Simulation summary

Cd6SSeTe4 (space group #156) was studied in DFT-LDA (remark: doubtful: it includes the strain energy of another functional's geometry), where its formation energy from the elements equals -0.4 eV per atom.